## TiNb<sub>5</sub>Mo<sub>6</sub> (Immm), (001) facet, slab thickness = 6.8 Å
vdW-DF3-opt2 results
remark: doubtful: it includes the strain energy of another functional's geometry
specific surface energy: 2.90 J/m2

## ordered GaP<sub>0.6</sub>As<sub>0.4</sub> (Imm2), (100) facet, slab thickness = 5.9 Å
r²SCAN+D4 results
remark: doubtful: it includes the strain energy of another functional's geometry
specific surface energy: 1.01 J/m2

## NiAgCu<sub>4</sub>Al<sub>2</sub> (R3m), (11-20) facet, slab thickness = 8.3 Å
r²SCAN+rVV10 results
remark: doubtful: it includes the strain energy of another functional's geometry
specific surface energy: 1.70 J/m2

## HgAsP (P3m1), (11-20) facet, slab thickness = 10.5 Å
DFT (r2SCAN) results
remark: doubtful: it includes the strain energy of another functional's geometry
specific surface energy: 0.49 J/m2